DFT results

Q: What does r2SCAN meta-GGA give for orthorhombic Ba2CaBiO5 (Cmc21)?
A: The 5d-projected local density of states at the Fermi level per eV per barium atom is 0.011, the 3d-projected local density of states at the Fermi level per eV per calcium atom is 0.015, the 6s-projected local density of states at the Fermi level per eV per bismuth atom is 0.20, the 6p-projected local density of states at the Fermi level per eV per bismuth atom is 0.030 and the 2p-projected local density of states at the Fermi level per eV per oxygen atom is 0.12.

Q: What does r2SCAN+rVV10 shifted to the HSE06 gap give for monoclinic K2AcPuS4 (P2/m)?
A: The refractive index in the long-wavelength limit is 2.07, the ε_inf is 4.28, the 589 nm refractive index is 2.15, the long-wavelength birefringence is 0.151, the birefringence Δn at 589 nm is 0.197 and the direct optical absorption onset E_onset at 1 μm⁻¹ is 2.86 eV.

Task: estimate the r2SCAN+rVV10 result for orthorhombic gadolinium tritelluride (GdTe3) (Cmcm).
Answer: main component V_zz of the EFG tensor at Gd 0.36 ×10²¹ V/m², asymmetry parameter of the electric field gradient at Gd 0.43, size of the Gd NMR quadrupolar coupling C_Q 11.1 MHz and highest nuclear quadrupole resonance frequency of gadolinium 5.74 MHz

Q: What does r2SCAN meta-GGA give for rhombohedral Ag3ZnCr8Se16 (R3m)?
A: The elastic tensor component C11 is 102 GPa, the elastic tensor component C12 is 60.1 GPa, the elastic tensor component C13 is 57.9 GPa, the elastic tensor component C33 is 104 GPa, the elastic tensor component C44 is 17.9 GPa and the elastic tensor component C14 is -3.1 GPa.

Q: What does r2SCAN meta-GGA give for triclinic Ho3AuO6 (P-1)?
A: The 5d orbital population per Ho atom (occupied states) is 1.2, the band center ε_5d − E_VBM of occupied Ho states is -2.64 eV, the 5d orbital population per Au atom (occupied states) is 8.8, the band center ε_5d − E_VBM of occupied Au states is -3.85 eV, the 2p orbital population per O atom (occupied states) is 4.9 and the band center ε_2p − E_VBM of occupied O states is -2.11 eV.

Q: What does r2SCAN meta-GGA give for Cd2GaSbO6 (R3)?
A: The splitting of the top two valence bands is 0.00 eV.

Q: What does r2SCAN meta-GGA give for orthorhombic Ca2Rh5B4 (Fmmm)?
A: The C_abs/V of a small sphere in water (400–700 nm) is 18 μm²/μm³ and the C_abs/V of a small sphere in water (700–1350 nm) is 4.9 μm²/μm³.

Q: What does r2SCAN meta-GGA give for trigonal Cs3NaCa2F9 (P-3m1)?
A: The ΔE_hull is 50 meV/atom, the cohesive energy E_c is 4.26 eV/atom and the volumetric mass density is 4.03 g/cc.

Q: What does r2SCAN+U give for tetragonal Sr2NiO3F (I4mm)?
A: The colour parameter L* is 42, the CIELAB a* is -12, the CIELAB yellow-blue coordinate b* is -2 and the C* is 12.

Q: What does r2SCAN + SOC give for NaMgAlH6 (P42nm)?
A: The bandgap (r2SCAN, SOC included) is 3.41 eV.

Task: estimate the r2SCAN + SOC result for Li4Y3BiSe8 (R-3m).
Answer: valence-band spin splitting 0.00 meV, valence-band linear Rashba/Dresselhaus spin-splitting coefficient 0.00 eV Å, conduction-electron spin splitting 0.00 meV and CB spin-splitting coefficient α 0.00 eV Å

Task: estimate the r2SCAN+rVV10 result for orthorhombic RbMnAlTe3 (Cmcm).
Answer: Al–Te nearest-neighbor distance 2.58 Å, Mn–Te nearest-neighbor distance 2.93 Å and Rb–Te nearest-neighbor distance 3.66 Å